Q: What does Boltzmann equation in r2SCAN give for Sc2Ti2O7 in C2/m?
A: The fraction of the phonon thermal conductivity carried by interband tunneling at 300 K (r2SCAN BTE) is 8.00 %, the anisotropy factor κ_lat(max)/κ_lat(min) at T = 300 K from the BTE with the r2SCAN meta-GGA is 1.21, the κ_lat along the lowest-conductivity axis (T = 300 K, BTE, r²SCAN) is 6.42 W/(m K), the average phonon broadening relative to mode frequency at 300 K from the BTE with the r2SCAN functional is 2.90 % and the mean phonon thermal conductivity at 300 K calculated with the r2SCAN functional is 6.93 W/(m K).

Task: estimate the r2SCAN meta-GGA result for LuMgCrS4 in Imma.
Answer: formation enthalpy -1.65 eV per atom

Q: What does r2SCAN+rVV10 give for the (20-21) facet of Sc4SbTe3 in P63/mmc?
A: The surface energy is 0.89 J/m2.

Task: estimate the r2SCAN meta-GGA result for Zr4Pd2N in Fd-3m (wavelength: 633, thickness: 10).
Answer: minimum ħω_p over polarizations 2.05 eV, middle principal plasma frequency normalised by the highest 1, spectral reflectance at 633 nm 52 %, Q_LSP (−ε′/ε″) at 633 nm 0.07, lightness L* 72 and a* 8